Calculated properties

| formula | space group | system | theory | remark | ¹³⁹La Fermi contact hyperfine coupling [MHz] | anisotropic ¹³⁹La hyperfine coupling constant b (A∥ = a + 2b) [MHz] |
|---|---|---|---|---|---|---|
| hexagonal La2O3 | P-3m1 | aluminum at the lanthanum position paired with aluminum at the lanthanum position (Al_La–Al_La), charge +1, spin 1/2, about C1 symmetry, nucleus: La with 7 O at 2.35 to 2.81 Å, 2.81 Å from the atom with the most spin, mean of 2 alike | r²SCAN on HSE06 geometries | the isotropic part lacks core polarization | -12.2 | -1.19 |